Pd2Au2Al (I4/mmm) by SevenNet-0 (machine-learned potential) -> lowest optical phonon at the zone centre (negative if imaginary) 57.71 cm⁻¹
RaSr2S3 (P-3m1) by PBEsol -> lowest optical phonon at the zone centre (negative if imaginary) 63.55 cm⁻¹
Ag3Cu2Al3 (R3m) by PBEsol -> lowest optical phonon at the zone centre (negative if imaginary) 39.29 cm⁻¹
RhAu4 (I4/m) by PBEsol -> lowest optical phonon at the zone centre (negative if imaginary) 84.77 cm⁻¹
Ru2CuAl3 (Pmma) by PBEsol -> lowest optical phonon at the zone centre (negative if imaginary) 45.39 cm⁻¹
LaCr2P2 (I4/mmm) by r2SCAN (remark: doubtful) -> lowest optical phonon at the zone centre (negative if imaginary) 106.8 cm⁻¹
ordered In0.8Al0.2As (I-4) by PBEsol -> lowest optical phonon at the zone centre (negative if imaginary) 59.48 cm⁻¹
Sc3MnAl3Si2 (P-62m) by SevenNet-0 (machine-learned potential) (remark: not the ground state) -> lowest optical phonon at the zone centre (negative if imaginary) 101.3 cm⁻¹
Ti3Ru2Pt (P4/mmm) by PBEsol -> lowest optical phonon at the zone centre (negative if imaginary) 87.01 cm⁻¹
RbAgHgTe2 (C2/m) by PET-OMAD-S (machine-learned potential) -> lowest optical phonon at the zone centre (negative if imaginary) 17.71 cm⁻¹
Mn2SSe2 (R-3m) by r²SCAN+rVV10 -> lowest optical phonon at the zone centre (negative if imaginary) 64.30 cm⁻¹
FeSeS (P21/c) by PET-OMat-S (machine-learned potential) -> lowest optical phonon at the zone centre (negative if imaginary) 140.2 cm⁻¹
RuBiO4 (P21/c) by PBEsol -> lowest optical phonon at the zone centre (negative if imaginary) 52.87 cm⁻¹
Fe2CoPt3 (P2/m) by PBEsol -> lowest optical phonon at the zone centre (negative if imaginary) 73.76 cm⁻¹
Sc4RhCu2Ga (R-3m) by PBEsol -> lowest optical phonon at the zone centre (negative if imaginary) 83.36 cm⁻¹
Pt4AuSn (P21/m) by SevenNet-l3i5 (machine-learned potential) -> lowest optical phonon at the zone centre (negative if imaginary) 42.98 cm⁻¹
CaAgCuSi2 (I-4m2) by PET-OMat-S (machine-learned potential) -> lowest optical phonon at the zone centre (negative if imaginary) 106.3 cm⁻¹
Ta3Nb8 (C2/m) by PBEsol -> lowest optical phonon at the zone centre (negative if imaginary) 91.49 cm⁻¹
LaIrAuAl5 (Imm2) by PET-OMAD-S (machine-learned potential) -> lowest optical phonon at the zone centre (negative if imaginary) 50.94 cm⁻¹
TiSi2C3 (Imm2) by PET-OMat-S+D3(BJ) (machine-learned potential) -> lowest optical phonon at the zone centre (negative if imaginary) 201.5 cm⁻¹
ordered In0.8Ga0.2P0.2As0.8 (Cm) by PBEsol -> lowest optical phonon at the zone centre (negative if imaginary) 47.03 cm⁻¹
ordered In0.4Ga0.6P0.2As0.8 (Imm2) by PET-OMat-S+D3(BJ) (machine-learned potential) -> lowest optical phonon at the zone centre (negative if imaginary) 45.73 cm⁻¹
V3GaC (Cmcm) by PBEsol -> lowest optical phonon at the zone centre (negative if imaginary) 132.5 cm⁻¹
NbCo6Al5 (Cmmm) by SevenNet-l3i5 (machine-learned potential) -> lowest optical phonon at the zone centre (negative if imaginary) 118.3 cm⁻¹